Calculated properties

CsGaUO2(PO4)2 in P-1 was studied in r²SCAN, where its single-crystal elastic constant C44 equals 19.3 GPa, its single-crystal elastic constant C55 equals 17.8 GPa, its single-crystal elastic constant C66 equals 13.5 GPa, its single-crystal elastic constant C14 equals -1.4 GPa, its single-crystal elastic constant C15 equals -1.4 GPa and its single-crystal elastic constant C16 equals -0.4 GPa.

TiFe4Ga3 in Pmmm was studied in r²SCAN, where its single-crystal elastic constant C44 equals 123 GPa, its single-crystal elastic constant C55 equals 73.5 GPa and its single-crystal elastic constant C66 equals 80.0 GPa.

TaSe3 in P21/m was studied in r2SCAN+rVV10, where its single-crystal elastic constant C44 equals 35.6 GPa, its single-crystal elastic constant C55 equals 35.3 GPa, its single-crystal elastic constant C66 equals 26.4 GPa, its single-crystal elastic constant C15 equals 13.2 GPa, its single-crystal elastic constant C25 equals 10.8 GPa and its single-crystal elastic constant C35 equals 35.6 GPa.

Within r2SCAN+rVV10, 3R-niobium diselenide is found to have a single-crystal elastic constant C11 of 149 GPa, a single-crystal elastic constant C12 of 53.0 GPa, a single-crystal elastic constant C13 of 10.2 GPa, a single-crystal elastic constant C33 of 46.6 GPa, a single-crystal elastic constant C44 of 12.3 GPa and a single-crystal elastic constant C14 of 2.5 GPa.

Zr5TaSb2 in I4/mcm was studied in r²SCAN, where its single-crystal elastic constant C11 equals 215 GPa, its single-crystal elastic constant C12 equals 78.3 GPa, its single-crystal elastic constant C13 equals 54.3 GPa, its single-crystal elastic constant C33 equals 186 GPa, its single-crystal elastic constant C44 equals 35.4 GPa and its single-crystal elastic constant C66 equals 79.3 GPa.

Pd6In5Ga in Cmmm was studied in r²SCAN, where its single-crystal elastic constant C44 equals 49.0 GPa, its single-crystal elastic constant C55 equals 49.9 GPa and its single-crystal elastic constant C66 equals 23.7 GPa.

Within r²SCAN, FePd8Cu2 in C2/m is found to have a single-crystal elastic constant C46 of 2.5 GPa.

Ba4Pd3Au in Pmm2 was studied in r²SCAN, where its single-crystal elastic constant C44 equals 19.0 GPa, its single-crystal elastic constant C55 equals 13.9 GPa and its single-crystal elastic constant C66 equals 17.9 GPa.